amorphous InGaZnO4 (cooled at 3 K/ps), O atom (bonded to 1 In, 1 Ga and 1 Zn at 1.84 to 2.19 Å), defect-free, quenched sample 1 by LAK on r²SCAN geometries (remark: such values missed their lab check; a learned potential made the glass) -> quadrupole coupling C_Q of ¹⁷O -2.36 MHz
a-Y2O3/a-SiO2 stack, Y atom (bonded to 6 O at 2.17 to 2.40 Å; 5.4 Å into the amorphous Y2O3 from the interface) in a stack by HSE (remark: one small model of the interface) -> intrinsic-atomic-orbital (IAO) charge of Y (ground state) 1.16 e
rock-salt SnP (Fm-3m), (110) top surface, current in that plane and perpendicular to [1-10], single crystal with fully diffuse surfaces by r²SCAN + a Boltzmann size-effect model (remark: not checked against measurements; its bulk resistivity comes from a calculation that missed its lab check) -> square-wire resistivity at 295 K (5 nm wide) 19.6 μΩ cm, square-wire resistivity at 295 K (10 nm wide) 14.4 μΩ cm, square-wire resistivity at 295 K (20 nm wide) 11.7 μΩ cm
amorphous SiO2 surface bearing 4.1 Si-CH3 groups per square nanometer, etch step (*O)2Si(CH3)2 + HF(g) + HF(g) → (*O)2SiF(CH3) + CH4(g) + HF(g) (HF replacing CH3, with a second HF as the proton's relay), at the silicon atom that originally has 1.64 and 1.65 Å Si-O bonds and 1.84 and 1.85 Å Si-C bonds, losing the 1.85 Å bond, 1.45 nm² per cell by r²SCAN+rVV10 (remark: one patch of a glass that a learned potential made; one site of one small amorphous model) -> Si-F distance at the transition state (a bond that the reaction forms) 2.36 Å, F-H distance at the transition state (a bond that the reaction forms) 1.15 Å, C-H distance at the transition state (a bond that the reaction forms) 1.23 Å, F-H distance at the transition state (a bond that the reaction breaks, shorter of two) 1.13 Å, F-H distance at the transition state (a bond that the reaction breaks, longer of two) 1.43 Å, Si-C distance at the transition state (a bond that the reaction breaks) 2.08 Å